An H atom (neighbours Ga at 1.64 Å (which has 3 O), Ga at 2.05 Å (3 O); nearest O at 2.56 and 2.73 Å) at an O vacancy holding one H (charge 0; as H on metal; the missing O was bonded to 3 Ga; nearest metals Ga at 1.8 Å, Ga at 2.2 Å, Ga at 2.2 Å, Ga at 3.0 Å and Ga at 3.2 Å) in amorphous Ga2O3 was studied in LAK on r2SCAN geometries (remark: not checked against measurements; a learned potential made the glass; this form is never the stable one in HSE06), where its Fermi contact term of the ¹H hyperfine interaction equals -23.5 MHz, its smallest-magnitude eigenvalue of the ¹H hyperfine matrix equals 9.6 MHz, its principal ¹H hyperfine coupling constant of intermediate magnitude equals -39.6 MHz and its largest-magnitude principal value of the ¹H hyperfine tensor equals -40.5 MHz. Within HSE06 on r2SCAN geometries, an H atom (neighbours In at 1.76 Å (which has 4 O), Zn at 1.91 Å (4 O); nearest O at 2.34 and 2.77 Å) at an O vacancy holding one H (charge 0; as H on metal; the missing O was bonded to 1 In and 2 Zn; nearest metals Zn at 1.8 Å, In at 2.2 Å, Zn at 2.5 Å, Zn at 2.8 Å and Zn at 3.0 Å) in amorphous InGaZnO_x (In/Ga/Zn molar ratio 1/3/6) (remark: not checked against measurements; a learned potential made the glass; it may ionize in a larger cell; this form is never the stable one in HSE06) is found to have a Fermi contact term of the ¹H hyperfine interaction of 6.7 MHz, a smallest-magnitude eigenvalue of the ¹H hyperfine matrix of 5.2 MHz, a principal ¹H hyperfine coupling constant of intermediate magnitude of 5.7 MHz and a largest-magnitude principal value of the ¹H hyperfine tensor of 9.3 MHz. An H atom (neighbours Zn at 1.77 Å (which has 5 O); nearest O at 2.33 and 2.33 Å; H at 2.25 Å) with the most spin in its sphere at an O vacancy holding two H (charge +1; as two H on metals; the missing O was bonded to 3 Ga and 1 Zn; nearest metals Ga at 1.8 Å, Ga at 2.0 Å, Ga at 2.4 Å, Zn at 2.5 Å and Ga at 3.5 Å) in amorphous InGaZnO_x (In/Ga/Zn molar ratio 1/4/1) was studied in LAK on r2SCAN geometries (remark: a learned potential made the glass; the structure isn't a minimum in HSE06; this form is never the stable one in HSE06), where its Fermi contact term of the ¹H hyperfine interaction equals 1064 MHz, its smallest-magnitude eigenvalue of the ¹H hyperfine matrix equals 1061 MHz, its principal ¹H hyperfine coupling constant of intermediate magnitude equals 1065 MHz and its largest-magnitude principal value of the ¹H hyperfine tensor equals 1066 MHz. An H atom (neighbours Ga at 1.64 Å (which has 3 O), In at 2.00 Å (4 O); nearest O at 2.61 and 2.70 Å) at an O vacancy holding two H (charge +1; as two H on metals; the missing O was bonded to 2 In and 1 Ga; nearest metals Ga at 1.7 Å, In at 2.0 Å, In at 2.4 Å, Ga at 3.3 Å and Zn at 3.9 Å) in amorphous InGaZnO4 of low density (4.75 g/cm³) was studied in DFT-r2SCAN (remark: a learned potential made the glass; the structure isn't a minimum in HSE06; this form is never the stable one in HSE06), where its Fermi contact term of the ¹H hyperfine interaction equals 21 MHz, its smallest-magnitude eigenvalue of the ¹H hyperfine matrix equals 17.5 MHz, its principal ¹H hyperfine coupling constant of intermediate magnitude equals 19.0 MHz and its largest-magnitude principal value of the ¹H hyperfine tensor equals 26.6 MHz. Within LAK on r2SCAN geometries, an H atom (neighbours Zn at 1.64 Å (which has 3 O), Zn at 1.73 Å (3 O); nearest O at 2.76 and 2.88 Å) at an O vacancy holding one H (charge 0; as H on metal; the missing O was bonded to 1 In and 2 Zn; nearest metals Zn at 1.8 Å, Zn at 1.8 Å, In at 2.6 Å, Ga at 3.3 Å and Ga at 3.7 Å) in amorphous InGaZnO_x (In/Ga/Zn molar ratio 1/2/1) (remark: not checked against measurements; a learned potential made the glass; this form is never the stable one in HSE06) is found to have a Fermi contact term of the ¹H hyperfine interaction of 40.7 MHz, a smallest-magnitude eigenvalue of the ¹H hyperfine matrix of 36.4 MHz, a principal ¹H hyperfine coupling constant of intermediate magnitude of 37.0 MHz and a largest-magnitude principal value of the ¹H hyperfine tensor of 48.5 MHz. An H atom (neighbours Zn at 1.66 Å (which has 3 O), Zn at 1.68 Å (3 O); nearest O at 2.45 and 2.49 Å) at an O vacancy holding one H (charge 0; as H on metal; the missing O was bonded to 1 Ga and 3 Zn; nearest metals Zn at 2.0 Å, Zn at 2.0 Å, Ga at 2.0 Å, Zn at 2.1 Å and Zn at 3.6 Å) in amorphous Ga-Zn oxide (Ga:Zn = 1:1) was studied in DFT-r2SCAN (remark: not checked against measurements; a learned potential made the glass; this form is never the stable one in HSE06), where its Fermi contact term of the ¹H hyperfine interaction equals 3.3 MHz, its smallest-magnitude eigenvalue of the ¹H hyperfine matrix equals 2.2 MHz, its principal ¹H hyperfine coupling constant of intermediate magnitude equals 2.5 MHz and its largest-magnitude principal value of the ¹H hyperfine tensor equals 5.2 MHz. An H atom (neighbours Zn at 1.72 Å (which has 5 O), Ga at 1.95 Å (4 O); nearest O at 2.28 and 2.29 Å) with the most spin in its sphere at interstitial H (charge 0; as H on metal; nearest metals Zn at 1.7 Å, Ga at 1.9 Å, Ga at 2.7 Å, Zn at 2.9 Å and Ga at 2.9 Å) in non-crystalline Ga-Zn oxide of metal composition Ga:Zn = 1:2 was studied in LAK on r2SCAN geometries (remark: a learned potential made the glass; the structure isn't a minimum in HSE06; this form is never the stable one in HSE06), where its Fermi contact term of the ¹H hyperfine interaction equals 863 MHz, its smallest-magnitude eigenvalue of the ¹H hyperfine matrix equals 859 MHz, its principal ¹H hyperfine coupling constant of intermediate magnitude equals 863 MHz and its largest-magnitude principal value of the ¹H hyperfine tensor equals 866 MHz. Within LAK on r2SCAN geometries, an H atom (neighbours Zn at 1.76 Å (which has 4 O), Zn at 1.83 Å (4 O); nearest O at 2.39 and 2.43 Å) with the most spin in its sphere at interstitial H (charge 0; as H on metal; nearest metals Zn at 1.8 Å, Zn at 1.8 Å, In at 2.9 Å, In at 3.0 Å and Zn at 3.2 Å) in non-crystalline In-Zn oxide of metal composition In:Zn = 1:1 (remark: a learned potential made the glass; the structure isn't a minimum in HSE06; this form is never the stable one in HSE06) is found to have a Fermi contact term of the ¹H hyperfine interaction of 726 MHz, a smallest-magnitude eigenvalue of the ¹H hyperfine matrix of 724 MHz, a principal ¹H hyperfine coupling constant of intermediate magnitude of 727 MHz and a largest-magnitude principal value of the ¹H hyperfine tensor of 728 MHz. An H atom (neighbours Zn at 1.70 Å (which has 3 O), In at 2.02 Å (4 O), In at 2.32 Å (5 O); nearest O at 2.72 and 2.92 Å) at an O vacancy holding one H (charge 0; as H on metal; the missing O was bonded to 2 In and 1 Zn; nearest metals Zn at 1.8 Å, In at 2.1 Å, In at 2.3 Å, In at 3.4 Å and Zn at 3.4 Å) in amorphous In-Ga-Zn oxide (In:Ga:Zn = 2:1:3) was studied in LAK on r2SCAN geometries (remark: not checked against measurements; a learned potential made the glass; it may ionize in a larger cell; this form is never the stable one in HSE06), where its Fermi contact term of the ¹H hyperfine interaction equals 91 MHz, its smallest-magnitude eigenvalue of the ¹H hyperfine matrix equals 88.0 MHz, its principal ¹H hyperfine coupling constant of intermediate magnitude equals 88.0 MHz and its largest-magnitude principal value of the ¹H hyperfine tensor equals 98.0 MHz. Within LAK on r2SCAN geometries, an H that isn't a hydroxyl's at an O vacancy holding one H (charge 0; with one electron trapped on metals) in non-crystalline Ga-Zn oxide of metal composition Ga:Zn = 5:1 (remark: not checked against measurements; a learned potential made the glass; such forms are almost never the stable ones; some sites may ionize in a larger cell; some sites aren't minima in HSE06) is found to have an isotropic ¹H hyperfine coupling (mean over the 3 sites where it's bonded to 1 Ga and 1 Zn) of 99 MHz. Within LAK on r2SCAN geometries, an H atom (neighbours Zn at 2.03 Å (which has 4 O), Zn at 2.06 Å (4 O); nearest O at 2.22 and 2.51 Å) with the most spin in its sphere at interstitial H (charge 0; as H on metal; nearest metals Zn at 2.0 Å, Zn at 2.1 Å, Ga at 2.8 Å, Zn at 2.9 Å and Ga at 3.0 Å) in amorphous InGaZnO_x (In/Ga/Zn molar ratio 2/2/1) (remark: a learned potential made the glass; this form is never the stable one in HSE06) is found to have a Fermi contact term of the ¹H hyperfine interaction of 1179 MHz, a smallest-magnitude eigenvalue of the ¹H hyperfine matrix of 1175 MHz, a principal ¹H hyperfine coupling constant of intermediate magnitude of 1179 MHz and a largest-magnitude principal value of the ¹H hyperfine tensor of 1182 MHz. An H atom (neighbours Zn at 1.78 Å (which has 4 O), Zn at 1.91 Å (4 O), In at 2.09 Å (5 O), Zn at 2.15 Å (5 O); nearest O at 2.14 and 2.27 Å) with the most spin in its sphere at interstitial H (charge 0; as H on metal; nearest metals Zn at 1.8 Å, Zn at 1.9 Å, In at 2.1 Å, Zn at 2.1 Å and In at 3.2 Å) in amorphous InGaZnO_x (In/Ga/Zn molar ratio 5/1/6) was studied in DFT-r2SCAN (remark: a learned potential made the glass; the structure isn't a minimum in HSE06; this form is never the stable one in HSE06), where its Fermi contact term of the ¹H hyperfine interaction equals 681 MHz, its smallest-magnitude eigenvalue of the ¹H hyperfine matrix equals 677 MHz, its principal ¹H hyperfine coupling constant of intermediate magnitude equals 681 MHz and its largest-magnitude principal value of the ¹H hyperfine tensor equals 684 MHz. An H atom (neighbours Ga at 1.57 Å (which has 3 O), In at 2.10 Å (5 O); nearest O at 2.56 and 2.56 Å) at an O vacancy holding one H (charge 0; as H on metal; the missing O was bonded to 1 In and 2 Ga; nearest metals Ga at 1.8 Å, In at 2.1 Å, Ga at 2.7 Å, Ga at 3.5 Å and Ga at 3.6 Å) in non-crystalline In-Ga oxide of metal composition In:Ga = 1:5 was studied in HSE06 on r2SCAN geometries (remark: not checked against measurements; a learned potential made the glass; it may ionize in a larger cell; this form is never the stable one in HSE06), where its Fermi contact term of the ¹H hyperfine interaction equals 11.7 MHz, its smallest-magnitude eigenvalue of the ¹H hyperfine matrix equals 10.5 MHz, its principal ¹H hyperfine coupling constant of intermediate magnitude equals 10.8 MHz and its largest-magnitude principal value of the ¹H hyperfine tensor equals 13.8 MHz. An H atom (neighbours Zn at 1.82 Å (which has 4 O), Zn at 1.84 Å (4 O); nearest O at 2.49 and 2.49 Å) with the most spin in its sphere at interstitial H (charge 0; as H on metal; nearest metals Zn at 1.8 Å, Zn at 1.8 Å, Zn at 2.7 Å, Zn at 2.9 Å and Zn at 2.9 Å) in non-crystalline Ga-Zn oxide of metal composition Ga:Zn = 1:5 was studied in HSE06 on r2SCAN geometries (remark: a learned potential made the glass; this form is never the stable one in HSE06), where its Fermi contact term of the ¹H hyperfine interaction equals 829 MHz, its smallest-magnitude eigenvalue of the ¹H hyperfine matrix equals 828 MHz, its principal ¹H hyperfine coupling constant of intermediate magnitude equals 829 MHz and its largest-magnitude principal value of the ¹H hyperfine tensor equals 831 MHz. An H atom (neighbours Zn at 1.67 Å (which has 4 O), Zn at 1.72 Å (3 O); nearest O at 2.33 and 2.37 Å) at interstitial H (charge 0; as H on metal; nearest metals Zn at 1.7 Å, Zn at 1.7 Å, Zn at 2.5 Å, Zn at 2.9 Å and Zn at 3.0 Å) in non-crystalline In-Zn oxide of metal composition In:Zn = 1:5 was studied in LAK on r2SCAN geometries (remark: a learned potential made the glass; the structure isn't a minimum in HSE06; this form is never the stable one in HSE06), where its Fermi contact term of the ¹H hyperfine interaction equals 541 MHz, its smallest-magnitude eigenvalue of the ¹H hyperfine matrix equals 539 MHz, its principal ¹H hyperfine coupling constant of intermediate magnitude equals 541 MHz and its largest-magnitude principal value of the ¹H hyperfine tensor equals 542 MHz. Within DFT-r2SCAN, an H atom (neighbours Zn at 1.71 Å (which has 4 O), Ga at 1.91 Å (5 O); nearest O at 2.35 and 2.36 Å) with the most spin in its sphere at interstitial H (charge 0; as H on metal; nearest metals Zn at 1.7 Å, Ga at 1.9 Å, Ga at 2.6 Å, Zn at 2.8 Å and Ga at 3.4 Å) in non-crystalline Ga-Zn oxide of metal composition Ga:Zn = 2:1 (remark: a learned potential made the glass; the structure isn't a minimum in HSE06; this form is never the stable one in HSE06) is found to have a Fermi contact term of the ¹H hyperfine interaction of 893 MHz, a smallest-magnitude eigenvalue of the ¹H hyperfine matrix of 889 MHz, a principal ¹H hyperfine coupling constant of intermediate magnitude of 892 MHz and a largest-magnitude principal value of the ¹H hyperfine tensor of 898 MHz. An H atom (neighbours Zn at 1.73 Å (which has 3 O), In at 1.91 Å (5 O); nearest O at 2.60 and 2.62 Å; H at 2.18 Å) with the most spin in its sphere at an O vacancy holding two H (charge +1; as two H on metals; the missing O was bonded to 2 In and 2 Zn; nearest metals Zn at 2.1 Å, In at 2.3 Å, In at 2.5 Å, In at 3.0 Å and Zn at 3.3 Å) in amorphous In-Zn oxide (In:Zn = 2:1) was studied in HSE06 on r2SCAN geometries (remark: a learned potential made the glass; the structure isn't a minimum in HSE06; this form is never the stable one in HSE06), where its Fermi contact term of the ¹H hyperfine interaction equals 318 MHz, its smallest-magnitude eigenvalue of the ¹H hyperfine matrix equals 317 MHz, its principal ¹H hyperfine coupling constant of intermediate magnitude equals 318 MHz and its largest-magnitude principal value of the ¹H hyperfine tensor equals 319 MHz. Within LAK on r2SCAN geometries, an H atom (neighbours Zn at 1.71 Å (which has 4 O), Zn at 2.13 Å (4 O); nearest O at 2.48 and 2.51 Å) with the most spin in its sphere at interstitial H (charge 0; as H on metal; nearest metals Zn at 1.7 Å, Zn at 2.1 Å, Zn at 2.5 Å, Zn at 2.8 Å and Zn at 3.1 Å) in non-crystalline In-Zn oxide of metal composition In:Zn = 1:3 (remark: a learned potential made the glass; the structure isn't a minimum in HSE06; this form is never the stable one in HSE06) is found to have a Fermi contact term of the ¹H hyperfine interaction of 763 MHz, a smallest-magnitude eigenvalue of the ¹H hyperfine matrix of 762 MHz, a principal ¹H hyperfine coupling constant of intermediate magnitude of 764 MHz and a largest-magnitude principal value of the ¹H hyperfine tensor of 764 MHz. Within DFT-r2SCAN, an H atom (neighbours Ga at 1.64 Å (which has 3 O), Ga at 1.97 Å (3 O); nearest O at 2.78 and 2.81 Å) at an O vacancy holding one H (charge 0; as H on metal; the missing O was bonded to 3 Ga; nearest metals Ga at 1.8 Å, Ga at 1.8 Å, Ga at 2.0 Å, Ga at 3.5 Å and Zn at 3.5 Å) in amorphous InGaZnO_x (In/Ga/Zn molar ratio 1/3/2) (remark: not checked against measurements; a learned potential made the glass; it may ionize in a larger cell; this form is never the stable one in HSE06) is found to have a Fermi contact term of the ¹H hyperfine interaction of 87 MHz, a smallest-magnitude eigenvalue of the ¹H hyperfine matrix of 74.0 MHz, a principal ¹H hyperfine coupling constant of intermediate magnitude of 75.0 MHz and a largest-magnitude principal value of the ¹H hyperfine tensor of 112 MHz. An H atom (neighbours Zn at 1.81 Å (which has 4 O); nearest O at 1.86 and 2.51 Å) with the most spin in its sphere at interstitial H (charge 0; as H on metal; nearest metals Zn at 1.8 Å, Zn at 2.3 Å, Zn at 2.3 Å, Ga at 2.3 Å and Ga at 2.5 Å) in amorphous InGaZnO_x (In/Ga/Zn molar ratio 4/1/1) was studied in LAK on r2SCAN geometries (remark: a learned potential made the glass; the structure isn't a minimum in HSE06; this form is never the stable one in HSE06), where its Fermi contact term of the ¹H hyperfine interaction equals 915 MHz, its smallest-magnitude eigenvalue of the ¹H hyperfine matrix equals 913 MHz, its principal ¹H hyperfine coupling constant of intermediate magnitude equals 914 MHz and its largest-magnitude principal value of the ¹H hyperfine tensor equals 918 MHz. An H atom (neighbours Zn at 1.70 Å (which has 3 O), Zn at 1.86 Å (4 O); nearest O at 2.51 and 2.54 Å; H at 2.27 Å) with the most spin in its sphere at an O vacancy holding two H (charge +1; as two H on metals; the missing O was bonded to 1 Ga and 2 Zn; nearest metals Ga at 1.9 Å, Zn at 2.0 Å, Zn at 2.2 Å, Zn at 3.2 Å and Ga at 3.3 Å) in amorphous InGaZnO_x (In/Ga/Zn molar ratio 1/1/2) was studied in DFT-r2SCAN (remark: a learned potential made the glass; the structure isn't a minimum in HSE06; this form is never the stable one in HSE06), where its Fermi contact term of the ¹H hyperfine interaction equals 668 MHz, its smallest-magnitude eigenvalue of the ¹H hyperfine matrix equals 666 MHz, its principal ¹H hyperfine coupling constant of intermediate magnitude equals 666 MHz and its largest-magnitude principal value of the ¹H hyperfine tensor equals 672 MHz. An H atom (neighbours In at 1.77 Å (which has 4 O), Ga at 2.02 Å (4 O); nearest O at 2.36 and 2.60 Å) at an O vacancy holding two H (charge +1; as two H on metals; the missing O was bonded to 1 In and 3 Zn; nearest metals Zn at 2.0 Å, Zn at 2.1 Å, In at 2.2 Å, Zn at 2.8 Å and Zn at 3.3 Å) in amorphous In-Ga-Zn oxide (In:Ga:Zn = 3:1:1) was studied in HSE06 on r2SCAN geometries (remark: a learned potential made the glass; the structure isn't a minimum in HSE06; this form is never the stable one in HSE06), where its Fermi contact term of the ¹H hyperfine interaction equals 182 MHz, its smallest-magnitude eigenvalue of the ¹H hyperfine matrix equals 179 MHz, its principal ¹H hyperfine coupling constant of intermediate magnitude equals 181 MHz and its largest-magnitude principal value of the ¹H hyperfine tensor equals 185 MHz. An H atom (neighbours Zn at 1.76 Å (which has 4 O), Zn at 1.77 Å (5 O); nearest O at 2.29 and 2.39 Å) with the most spin in its sphere at an O vacancy holding two H (charge +1; as two H on metals; the missing O was bonded to 2 In and 2 Zn; nearest metals Zn at 1.9 Å, In at 2.1 Å, In at 2.3 Å, Zn at 3.0 Å and Zn at 3.4 Å) in amorphous In-Zn oxide (In:Zn = 1:2) was studied in LAK on r2SCAN geometries (remark: a learned potential made the glass; this form is never the stable one in HSE06), where its Fermi contact term of the ¹H hyperfine interaction equals 756 MHz, its smallest-magnitude eigenvalue of the ¹H hyperfine matrix equals 754 MHz, its principal ¹H hyperfine coupling constant of intermediate magnitude equals 756 MHz and its largest-magnitude principal value of the ¹H hyperfine tensor equals 757 MHz. Within DFT-r2SCAN, an H atom (neighbours Zn at 1.63 Å (which has 3 O), In at 2.09 Å (5 O); nearest O at 2.24 and 2.50 Å; H at 1.94 Å) with the most spin in its sphere at an O vacancy holding two H (charge +1; as two H on metals; the missing O was bonded to 1 In, 1 Ga and 1 Zn; nearest metals Zn at 1.7 Å, Ga at 2.0 Å, In at 2.3 Å, Ga at 2.8 Å and Zn at 3.6 Å) in amorphous InGaZnO_x (In/Ga/Zn molar ratio 2/1/1) (remark: a learned potential made the glass; the structure isn't a minimum in HSE06; this form is never the stable one in HSE06) is found to have a Fermi contact term of the ¹H hyperfine interaction of 645 MHz, a smallest-magnitude eigenvalue of the ¹H hyperfine matrix of 640 MHz, a principal ¹H hyperfine coupling constant of intermediate magnitude of 647 MHz and a largest-magnitude principal value of the ¹H hyperfine tensor of 648 MHz. Within LAK on r2SCAN geometries, an H atom (neighbours Zn at 1.84 Å (which has 4 O), In at 2.31 Å (5 O); nearest O at 2.17 and 2.40 Å) with the most spin in its sphere at interstitial H (charge 0; as H on metal; nearest metals Zn at 1.8 Å, In at 2.3 Å, In at 2.8 Å, Zn at 3.0 Å and Ga at 3.1 Å) in amorphous InGaZnO_x (In/Ga/Zn molar ratio 3/1/2) (remark: a learned potential made the glass; the structure isn't a minimum in HSE06; this form is never the stable one in HSE06) is found to have a Fermi contact term of the ¹H hyperfine interaction of 1016 MHz, a smallest-magnitude eigenvalue of the ¹H hyperfine matrix of 1011 MHz, a principal ¹H hyperfine coupling constant of intermediate magnitude of 1015 MHz and a largest-magnitude principal value of the ¹H hyperfine tensor of 1021 MHz. Within LAK on r2SCAN geometries, an H that isn't a hydroxyl's at interstitial H (charge 0; with a neutral H atom or a hole on O) in amorphous InGaZnO_x (In/Ga/Zn molar ratio 1/1/4) (remark: a learned potential made the glass; such forms are almost never the stable ones; most sites ionize in HSE06) is found to have an average isotropic ¹H hyperfine coupling constant over 8 sites of 656 MHz, an A_iso(¹H) (min. of 8 sites) of 368 MHz, a maximum isotropic ¹H hyperfine coupling constant over 8 sites of 977 MHz and a spread (1 s.d.) of the isotropic hyperfine constant a_iso of ¹H among 8 sites of 208 MHz. An H atom (neighbours Zn at 1.76 Å (which has 5 O); nearest O at 2.26 and 2.46 Å) with the most spin in its sphere at interstitial H (charge 0; as H on metal; nearest metals Zn at 1.8 Å, Ga at 2.6 Å, Ga at 2.7 Å, Ga at 2.9 Å and Zn at 3.1 Å) in amorphous InGaZnO_x (In/Ga/Zn molar ratio 2/3/1) was studied in DFT-r2SCAN (remark: a learned potential made the glass; this form is never the stable one in HSE06), where its Fermi contact term of the ¹H hyperfine interaction equals 1039 MHz, its smallest-magnitude eigenvalue of the ¹H hyperfine matrix equals 1035 MHz, its principal ¹H hyperfine coupling constant of intermediate magnitude equals 1038 MHz and its largest-magnitude principal value of the ¹H hyperfine tensor equals 1043 MHz.